Calculated properties

[r2SCAN+rVV10] BaFeAl3 (space group #221), Mn_Fe, 1 in 7: N(E) within ~0.4 eV of EF = 0.352 states/eV per atom
[SevenNet-l3i5 (machine-learned potential)] UCoGa5 (space group #123), U_Co^{0}, 28-atom cell, from the pure elements: E_form = 3.4 eV
[BEEF-vdW] ZrTa2N(100) slab (space group #129), 6.6 Å film: E_vac − EF = 3.9 eV
[DFT-r2SCAN] LiCaCoH6(110) slab (space group #216), 7.1 Å film: surface energy = 0.7 J/m²
[DFT-r2SCAN] θ-TaN, Ba_Ta, 1 in 18: unit cell dimension a = 2.975 Å, c-axis lattice parameter = 2.908 Å, avg. dopant–NN distance (6 neighbors) = 2.457 Å, relative change in mean atomic volume = 3.467 %
[MS0] SrHfPt(100) slab (space group #129), 11.7 Å film: E_vac − EF = 3.1 eV
[DFT-r2SCAN] La3Pt3Ge (space group P-1), neutral Ge vacancy, 28-atom cell: N(E) within ~0.4 eV of EF = 0.690 states/eV per atom
[DFT-HSE06] La6IrCoPt2 (space group #146), Sr_La (site 2 of 2), 1 in 24: N(E) within ~0.4 eV of EF = 0.603 states/eV per atom
[SOGGA] CsCu4S3 (space group #123), Co_Cu, 1 in 16 (remark: doubtful: it includes the strain energy of another functional's geometry): energy of substitution = 0.3 eV
[r2SCAN-L] Ti2Ta5Nb (space group I4/mmm): N(E) within ~0.4 eV of EF = 1.520 states/eV per atom
[vdW-DF2] PdCoO2 delafossite, Hf_Pd, 1 in 7: N(E) within ~0.4 eV of EF = 0.293 states/eV per atom
[SCAN] RuIr (space group P-6m2), Ni substituting for Ir (next to 12 Ir), 25% Ni (remark: doubtful: the average over energy may be far from the value at the Fermi level itself, and can even change the other way): N(E) within ~0.4 eV of EF = 0.851 states/eV per atom
[DFT-PBEsol] MgY2CoO6(11-20) slab (space group #148), 8.1 Å film: surface energy = 1.3 J/m²
[PET-OMAD-S (machine-learned potential)] CaSc4Ga5 (space group P4/mmm) (remark: without LO-TO splitting): top zone-centre optical mode = 232 1/cm
[optB86b-vdW] TaZn3(0001) slab (space group #194), 6.7 Å film (remark: doubtful: it includes the strain energy of another functional's geometry): surface energy = 2.0 J/m²
[HSEsol] VGeSb (space group P4/nmm), (100) surface, 3.6 Å film: net spin moment = 0.7 μ_B/atom
[BEEF-vdW] UAg2Tl2Se4 (space group #12): net spin moment = 0.2 μ_B/atom
[DFT-HSE06] BaPt4Si4(001) slab (space group #87), 9.2 Å film (remark: doubtful: it includes the strain energy of another functional's geometry): surface energy = 1.2 J/m²
[DFT-PBEsol] full-Heusler HfNi2Sn, Ta_Hf, 1 in 8: N(E) within ~0.4 eV of EF = 0.498 states/eV per atom
[DFT-r2SCAN] CaFeGe2O6 (space group C2/c), (001) surface, 7.8 Å film: EA = 3.1 eV
[DFT-r2SCAN] BaAgAlH6 (space group #216), V_Al^{0}, 36-atom cell, from the pure elements (remark: doubtful: it includes the strain energy of another functional's geometry): E_form = 3.0 eV
[DFT-PBEsol] YbCr4Al8 (space group #139) (remark: doubtful): N(E) within ~0.4 eV of EF = 1.483 states/eV per atom
[DFT-PBEsol] RhPd3 (space group #221), V_Pd^{0}, 32-atom cell, Rh-rich: E_form = 1.6 eV
[SCAN+rVV10] NaLi3Ti4Ir4Sn4 (space group #215) (remark: doubtful: it includes the strain energy of another functional's geometry): ΔHf = -0.8 eV per atom
[HSEsol] Pd8SbP2(100) slab (space group #12), 3.5 Å film: N(E) within ~0.2 eV of EF = 0.513 states/eV per atom
[r2SCAN+SOC] TiTe4(110) slab (space group #124), 9.1 Å film (remark: doubtful: it includes the strain energy of another functional's geometry): surface energy = 0.1 J/m²
[MACE-MPA-0 (machine-learned potential)] MgZrIrIn(110) slab (space group #216), 6.9 Å film: surface energy = 1.1 J/m²
[PBEsol+DMFT] LuMnRuSi2 (space group #119): calculated energy band gap = 0.0 eV
[MACE-MPA-0 (machine-learned potential)] AgInS2O8 (space group C2/m): Voigt–Reuss–Hill shear modulus = 17.50 GPa, Hill-averaged Young's modulus = 45.72 GPa, max. Γ phonon freq. (computed cell) = 1174 1/cm, ν (Hill average) = 0.306, vL (polycrystal) = 4.001 km s⁻¹, polycrystalline shear wave velocity = 2.115 km s⁻¹
[DFT-r2SCAN] Li2TaO3(010) slab (space group #12), 4.4 Å film: ionisation energy = 4.8 eV
[DFT-HSE06] ZnCd5S2SeTe3 (space group Cm): ΔHf = -0.6 eV per atom
[optB88-vdW] Ta2Sn2S7Se (space group #156): N(E) within ~0.4 eV of EF = 0.307 states/eV per atom